Computed values

| Compound | Symmetry | System | Functional | Average DOS within approximately ±0.2 eV of the Fermi level [states/eV per atom] |
|---|---|---|---|---|
| Au$_3$CuSn$_4$ | P2/m | under uniaxial strain of +3% in the [001] direction | DFT-LDA | 0.347 |